{"formula": "CHOH(ad) on a Rh(111) slab preloaded with 1.9 acac ligands per nm²", "case": "1.57 nm² cell, acac: acetylacetonate", "xc": "rev-vdW-DF2", "remark": "this method missed its lab check on clean surfaces; the clean surface's cell may differ in width", "adsorption energy relative to that on the clean surface (positive = destabilized) [eV]": -0.10}
{"formula": "BH2 adsorbed on Ru(10-15) precovered with 2.4 Me-amd per nm²", "case": "1.69 nm² cell, Me-amd: N,N'-dimethylacetamidinate", "xc": "optB88-vdW//rev-vdW-DF2", "remark": "the same calculation in rev-vdW-DF2 missed its lab check on clean surfaces; the clean surface's cell may differ in width", "adsorption energy relative to that on the clean surface (positive = destabilized) [eV]": 0.33}